PBEsol run on FrRb2Br3 (space group P-3m1), neutral Fr vacancy, 24-atom cell, from the pure elements finished: defect formation energy = 4.67 eV
HSE06+BSE run on orthorhombic thallium(I) fluoride (010) surface (space group Pmmn, #59), 4.4 Å slab finished: binding energy of the lowest zero-momentum exciton = 2.422 eV, lowest optically allowed excitonic transition energy = 2.942 eV
r2SCAN run on hexagonal CoIr₃ (11-20) surface (space group P-6m2, #187), 5.4 Å slab finished: net magnetization = 0.85 μB/atom
rVV10 run on orthorhombic TaTe₅ (space group Cmcm, #63), neutral Va_Te (6-fold site), tantalum-rich, 36 atoms/cell (remark: doubtful) finished: defect formation energy = 0.22 eV
HSEsol run on rock-salt GaTe (space group Fm-3m) finished: electronic density of states near the Fermi level (within about 0.4 eV) = 0.332 states/eV per atom
PET-OMat-S (machine-learned potential) run on La3YPt8 (space group Cm), Ca substituting for La (next to 4 La and 12 Pt), 1 in 9 finished: substitutional energy = 0.15 eV
r2SCAN run on LiBa2RuO6 (space group R-3m) finished: electronic density of states near the Fermi level (within about 0.4 eV) = 0.384 states/eV per atom, spin polarization ratio near the Fermi energy = 73.30 %, maximum local spin moment = 0.683 μ_B
LDA run on rhombohedral In₂ScNaCl₆ (space group R3, #146), Hg_In (site 2 of 2), 1 of 8 replaced finished: net magnetic moment of the simulation cell (spin only) = 1 μ_B, maximum local spin moment = 0.597 μ_B
PBEsol run on monoclinic Al₅Ni₂Co₂Ru (space group Cm, #8), Rh_Co (14-fold site), 1 of 6 replaced finished: substitutional energy = -0.92 eV
HSE06 run on Hf3Co6B3Si2Ge (space group Fmm2) finished: volume per atom = 11.6 Å³/atom
HSE12s run on tetragonal Al₂CuSc₃ (space group P4/mmm, #123) finished: electronic density of states near the Fermi level (within about 0.4 eV) = 0.475 states/eV per atom, Hill shear modulus = 52.00 GPa, VRH Young's modulus = 129.0 GPa, c11 = 132.8 GPa, c12 = 46.95 GPa, c13 = 69.51 GPa
HSE12s run on tetragonal Ga₂NP (space group P-4m2, #115), As_N, 1 of 8 replaced finished: theoretical largest energy gap near the Fermi level = 1.437 eV, theoretical gap between the highest occupied and lowest unoccupied levels = 1.437 eV